| formula | symmetry | case | functional | remark | result |
|---|---|---|---|---|---|
| amorphous indium gallium zinc oxide (In:Ga:Zn = 5:1:6 in atomic ratio) with interstitial hydrogen | - | Δμ = 0 relative to ½H2, E_F = CBM, sample 3 with 162 atoms | HISS | a learned potential made the glass; the activation energy is too high, to judge by measurements; the highest saddle's energy is only estimated | lowest formation energy plus long-range migration barrier (charge +1) 0.16 eV |
| amorphous InGaZnO4 | - | In atom (bonded to 5 O and 1 H; to 6 O without the defect; 2.25 Å from the defect) at an O vacancy holding one H (charge -1; as H on metal; the missing O was bonded to 3 In and 1 Ga; nearest metals In at 2.1 Å, In at 2.3 Å, Ga at 2.4 Å, In at 2.6 Å and Ga at 3.7 Å) | HSE06 on r2SCAN geometries | such values missed their lab check, which had only other elements; a learned potential made the glass; metals trap two of the electrons, and in HSE06 such forms are almost never as stable as charge +1 | quadrupole coupling C_Q of ¹¹⁵In 330 MHz |
| fragmentation of surface-bound Al(N(CH3)2)(C2H5) into Al(C2H5) and N(CH3)2 adsorbates on the aluminum-terminated (110) facet of Al3Ta | - | - | optB88-vdW//rev-vdW-DF2 | the same calculation in rev-vdW-DF2 missed its lab check | activation barrier from the adsorbed reactant 0.95 eV |
| amorphous SiO2 with an amorphous HfO2 overlayer | - | Si atom (bonded to 3 O at 1.63 to 1.71 Å and 1 Ti at 2.67 Å; bonded to the added Ti; 1.3 Å into the amorphous SiO2 from the interface) at Ti on Hf's site (charge -3; spin moment 1 μB; at the interface) in a stack | PBEsol ΔSCF on HSE06 geometries | atoms' shifts narrowly missed their lab check; one small model of the interface; the mean of any spin-split line; includes a wider rearrangement of the stack; atoms move off their sites; the frozen core made Si's shifts 12% too large in test molecules | core-level Si 2p binding-energy shift (relative to the mean line inside the amorphous SiO2 without the defect) -1.94 eV |
| cubic BAs | F-43m | H–As complex (H_i–As_B), ground-state structure at each charge state q | DD-r2SCAN | not checked against measurements | lowest principal value of the elastic dipole (positive if it expands the crystal) (charge +1, Fermi level at the valence band top) 17.1 eV; middle principal value of the elastic dipole (positive if it expands the crystal) (charge +1, Fermi level at the valence band top) 17.1 eV; highest principal value of the elastic dipole (positive if it expands the crystal) (charge +1, Fermi level at the valence band top) 21.9 eV |
| reaction HBr* → Br* + H* on Si-terminated C54-TiSi2(111) precovered with 8.8 Br per nm² | - | lateral cell area: 1.36 nm² | harmonic transition-state theory on r2SCAN+rVV10//rev-vdW-DF2 | the same calculation in rev-vdW-DF2 missed its lab check on clean surfaces' barriers; the layer has a lower arrangement that the search missed; the surface itself rearranges; the layer rearranges into a higher form than its reference, and a lower one may exist; the search may have missed a lower arrangement of the layer; may include a further rebuilding of the surface; the layer is metastable | log10 of the reaction probability per collision from the gas (300 °C, if the layer doesn't block it) -9.4 |
| TiN(111), with a full layer of NH in the places of the next N | - | reaction N-H* + RuO4 → N* and (RuO4·H)*, 0.93 nm² cell, gas at 10 Pa | transition-state theory on optB88-vdW//r2SCAN+rVV10 | r2SCAN+rVV10 missed its lab check on sticking probabilities; a structure isn't fully relaxed; includes a rearrangement of the surface; the product can fall back, so it assumes a further step that takes 1 s | log10 of the net rate per site in s⁻¹, ignoring competing reactions (150 °C) 0.3; log10 of the net rate per site in s⁻¹, ignoring competing reactions (250 °C) 0.4; log10 of the net rate per site in s⁻¹, ignoring competing reactions (350 °C) 0.4; log10 of the net rate per site in s⁻¹, ignoring competing reactions (450 °C) 0.5 |
| bond-breaking step HCOOH* → CHOH* + O* on oxygen-precovered molybdenum (110), 10.7 O nm⁻² | - | lateral cell area: 1.12 nm² | RPBE//rev-vdW-DF2 | the layer rearranges into a lower form than its reference; the layer has a lower arrangement that the search missed; the barrier may be far too high, as the path may not begin at the reactant's lowest pose; counts from the reactant's rearranged layer; the top may be too high, as its layer is in a higher form than the reactant's | activation barrier from the adsorbed reactant 1.41 eV |
| the product complex of the gas-phase abstraction MoF5 + H → MoF4 + HF | - | triplet | PW6B95-D3(BJ)//ωB97X-D3(BJ) | not checked against measurements | enthalpy at 298 K relative to the separated reactants -217.0 kJ/mol |
| SiO2/Si0.75Ge0.25(110) strained to Si | - | Si dangling bond (backed by three Si, a centre of the Pb family) near the interface, 0.9 Å into the Si0.75Ge0.25 from interface 1, total charge +1, reaction: Si-H + H in a bond of the channel → bare Si + H2 | HISS + transition-state theory with a kT/h prefactor | one path at one site in one model; the same calculation in HSE06 missed its lab check | log10 of the zero-point-corrected forward rate per second (at 125 °C) 0.0; log10 of the zero-point-corrected forward rate per second (at 400 °C) 5.5; log10 of the zero-point-corrected reverse rate per second (at 125 °C) 5.3; log10 of the zero-point-corrected reverse rate per second (at 400 °C) 8.6 |
| [Y(H2O)8]3+ in water | - | eight-coordinate square antiprism, spin singlet | B3LYP-D4/C-PCM with no outer waters | - | shortest bond length from Y to water 2.389 Å; longest bond length from Y to water 2.406 Å |
| SiOCH, modeled as methylated amorphous SiO2 with 2.8 Si-CH3 and 1.4 OH per nm² | - | reaction ethanedithiol → C2H5S2* + H* (by S-H scission, opening one of the surface's Si-O bonds; ethanedithiol = 1,2-ethanedithiol), 1.45 nm² supercell, gas pressure 10 Pa | transition-state theory on HSE06-D3(BJ)//r2SCAN+rVV10 | r2SCAN+rVV10 missed its lab check on sticking probabilities; one patch of a glass that a learned potential made; the product can fall back, so it assumes a further step that takes 1 s; the slab may have a lower form | log10 of the net rate per site in s⁻¹, ignoring competing reactions (150 °C) -8.6; log10 of the net rate per site in s⁻¹, ignoring competing reactions (250 °C) -9.5; log10 of the net rate per site in s⁻¹, ignoring competing reactions (350 °C) -10.1; log10 of the net rate per site in s⁻¹, ignoring competing reactions (450 °C) -10.5 |
| the aqueous half-reaction [Fe(OH)2(H2O)4]⁺ + e⁻ ⇌ [Fe(OH)2(H2O)4] | - | - | r2SCAN-D4/SMD//B3LYP-D4 with 12 explicit outer waters | the method's mean absolute error on like measurements is 0.30 V | standard reduction potential vs SHE -0.28 V |
| Al3Ir | P6_3/mmc | DFT-r2SCAN optimised crystal structure | LAK | - | mean Fermi velocity 6.65 ×10⁵ m/s |
| gaseous Ti(OMe)2(SMe) | - | name: (methanethiolato)dimethoxotitanium | ωB97M-V//ωB97X-D3(BJ) | not checked against measurements | adiabatic ionization energy 6.89 eV |
| Ga-Zn-O in the amorphous phase (Ga:Zn at. ratio 5:1) | - | O atom (bonded to 2 Ga and 1 Zn at 1.84 to 2.10 Å), defect-free, melt-quenched sample 2 | LAK on r2SCAN geometries | such values missed their lab check; a learned potential made the glass | quadrupole coupling C_Q of ¹⁷O 4.90 MHz |